Simulation summary

rVV10 gives TiMoS4 (titanium molybdenum sulfide) (space group R3m, No. 160) (-0.8% strain applied along the [1-100] axis) a density of states N(E) averaged over approximately E_F ± 0.2 eV of 0.335 states/eV per atom, a ΔE vs. the undeformed cell of 0.550 meV atom⁻¹ and a uniaxial stress (tension positive) of -1.225 GPa. HSE06 gives BaAu2GaGe (space group I-4m2) (-2.25% biaxial strain in the (110) plane) a density of states N(E) averaged over approximately E_F ± 0.2 eV of 0.372 states/eV per atom, a ΔE vs. the undeformed cell of 4.019 meV atom⁻¹ and an average in-plane stress (tensile positive) of -1.380 GPa. PBEsol gives Zr2S (zirconium sulfide) (space group P63/mmc, No. 194) (+0.75% strain applied along the [0001] axis) a density of states N(E) averaged over approximately E_F ± 0.2 eV of 0.458 states/eV per atom, a ΔE vs. the undeformed cell of 0.775 meV atom⁻¹ and a uniaxial stress (tension positive) of 1.549 GPa. PBEsol predicts that Zr2TaSi2 (zirconium tantalum silicide) (space group P4/mbm, No. 127) has a density of states N(E) averaged over approximately E_F ± 0.2 eV of 0.411 states/eV per atom, a Hill-averaged shear modulus G_H of 114.9 GPa, a Young's modulus E in the Hill approximation of 280.8 GPa, a second-order elastic constant C11 of 336.9 GPa, a second-order elastic constant C12 of 88.26 GPa and a second-order elastic constant C13 of 108.7 GPa. LDA+SOC predicts that SrAgP (strontium silver phosphide) (space group P-6m2, No. 187) has a density of states N(E) averaged over approximately E_F ± 0.2 eV of 0.188 states/eV per atom and a ⟨v_F⟩ of 3.508 10⁵ m/s. r2SCAN+rVV10 predicts that Sc3FeO (scandium iron oxide) (space group Pm-3m, No. 221) has a density of states N(E) averaged over approximately E_F ± 0.2 eV of 0.939 states/eV per atom, a DOS spin polarization near E_F of 41.10 % and a largest on-site spin moment of 2.865 Bohr magnetons. LDA (VWN) gives intermetallic V5Pt (space group Cmmm, No. 65) a density of states N(E) averaged over approximately E_F ± 0.2 eV of 0.861 states/eV per atom. r2SCAN+SOC gives V2Sn (space group I4/mmm) (at 9 GPa) a density of states N(E) averaged over approximately E_F ± 0.2 eV of 0.617 states/eV per atom and a ⟨v_F⟩ of 3.415 10⁵ m/s. rVV10 predicts that AgBrCl (space group P21/m) has a density of states N(E) averaged over approximately E_F ± 0.2 eV of 0.703 states/eV per atom, a Hill-averaged shear modulus G_H of 7.95 GPa, a Young's modulus E in the Hill approximation of 21.61 GPa and a Poisson's ratio (Voigt–Reuss–Hill average) of 0.359. MS-PBEl predicts that 3R-tantalum disulfide has a density of states N(E) averaged over approximately E_F ± 0.2 eV of 0.746 states/eV per atom and a ⟨v_F⟩ of 2.710 10⁵ m/s. HSE06 gives TaMoVCrC2 (space group P4mm, No. 99) (-1% strain applied along the [110] axis) a density of states N(E) averaged over approximately E_F ± 0.2 eV of 0.414 states/eV per atom, a ΔE vs. the undeformed cell of 2.148 meV atom⁻¹ and a uniaxial stress (tension positive) of -6.364 GPa. r2SCAN predicts that HfV2SiC4 (space group P3m1, No. 156) has a density of states N(E) averaged over approximately E_F ± 0.2 eV of 0.386 states/eV per atom. rev-vdW-DF2 gives Pt2CuSi (platinum copper silicide) (space group P4/mmm, No. 123) a density of states N(E) averaged over approximately E_F ± 0.2 eV of 0.366 states/eV per atom and a ⟨v_F⟩ of 6.177 10⁵ m/s. SOGGA gives intermetallic TiPtNi2 (space group P4/mmm, No. 123) a density of states N(E) averaged over approximately E_F ± 0.2 eV of 0.300 states/eV per atom, a ⟨v_F⟩ of 2.524 10⁵ m/s, a Hill-averaged shear modulus G_H of 125.3 GPa, a Young's modulus E in the Hill approximation of 319.9 GPa, a second-order elastic constant C11 of 366.4 GPa and a second-order elastic constant C12 of 180.0 GPa. PBEsol predicts that intermetallic SrPdZnAl2 (space group I4mm, No. 107) has a density of states N(E) averaged over approximately E_F ± 0.2 eV of 0.526 states/eV per atom, a Hill-averaged shear modulus G_H of 32.06 GPa, a Young's modulus E in the Hill approximation of 83.53 GPa, a second-order elastic constant C11 of 104.5 GPa, a second-order elastic constant C12 of 43.57 GPa and a second-order elastic constant C13 of 58.38 GPa. BLYP predicts that intermetallic Au4Ag2ZnCd (space group I4/mmm, No. 139) (+2% strain applied along the [110] axis) has a density of states N(E) averaged over approximately E_F ± 0.2 eV of 0.290 states/eV per atom. r2SCAN+rVV10 predicts that SrRhGe3 (space group I4mm) has a density of states N(E) averaged over approximately E_F ± 0.2 eV of 0.336 states/eV per atom. HSE06 gives In2N (indium nitride) (space group P63mc, No. 186) (constrained to the Sc2N lattice) a density of states N(E) averaged over approximately E_F ± 0.2 eV of 0.198 states/eV per atom. PBEsol gives L12 VRh3 (-1.5% strain applied along the [111] axis) a density of states N(E) averaged over approximately E_F ± 0.2 eV of 0.580 states/eV per atom, a ⟨v_F⟩ of 4.945 10⁵ m/s, a ΔE vs. the undeformed cell of 5.031 meV atom⁻¹ and a uniaxial stress (tension positive) of -8.204 GPa. LDA predicts that MgTiPt6 (space group P4/mmm) has a density of states N(E) averaged over approximately E_F ± 0.2 eV of 0.609 states/eV per atom. SOGGA gives GdCoSi (gadolinium cobalt silicide) (space group P4/nmm, No. 129) a density of states N(E) averaged over approximately E_F ± 0.2 eV of 0.743 states/eV per atom, a DOS spin polarization near E_F of 35.48 % and a largest on-site spin moment of 6.875 Bohr magnetons. HSE06 gives Cu3Al5 (space group Cmm2) (remark: doubtful) a density of states N(E) averaged over approximately E_F ± 0.2 eV of 0.269 states/eV per atom. HSE06 gives intermetallic SrRh3Ga2 (space group P6/mmm, No. 191) (remark: doubtful) a density of states N(E) averaged over approximately E_F ± 0.2 eV of 0.347 states/eV per atom. MS-B86bl gives SrYSi (strontium yttrium silicide) (space group P4/nmm, No. 129) (constrained to the SrYGa lattice) a density of states N(E) averaged over approximately E_F ± 0.2 eV of 0.866 states/eV per atom.